crystal; space group; system; theory; remark; result
Cd2MnPN4; Fmm2; -; WC; -; maximum spin magnetic moment on a single atom 3.571 Bohr magnetons
Zn6SSe2Te3; Pm; -3% biaxial strain in the (001) plane; HSE06@PBE; -; calculated minimum vertical band gap 1.801 eV
LaAuSe2; Pc; -; r2SCAN; -; formation enthalpy -1.4 eV/atom
K2UBr6; Fm-3m; -; TM; doubtful; "density of states within about 0.2 eV of the Fermi energy 1.042 states/eV per atom; spin polarisation near the Fermi level 100 %"